Formula, Case, Method, Longest C-O bond length within the adsorbate [Å]
Co(acac)2 adsorbed on Co/Si-terminated CoSi(100) precovered with 2.6 N(CH3)2 per nm², "1.56 nm² cell, acac: acetylacetonate", rev-vdW-DF2, 1.43